* Heusler GeNi2Zn: r2SCAN + Boltzmann transport (remark: this method missed its lab check) resistivity due to electron-phonon scattering at 295 K 14.2 micro-ohm cm, resistivity due to electron-phonon scattering at 373 K 18.1 micro-ohm cm